| formula | symmetry | case | method | result |
|---|---|---|---|---|
| Ti3Ru4Al | I4/mmm | (100) surface, 10.7 Å film | PET-OMAD-S (machine-learned potential) | surface energy 2.67 J/m² |
| Rh$_2$IrTi$_3$ | P4/mmm, no. 123 | Ti-site Nb (next to 8 Rh and 4 Ti), 1 in 12 | DFT-r2SCAN | density of states within about 0.4 eV of the Fermi level 0.905 states/eV per atom |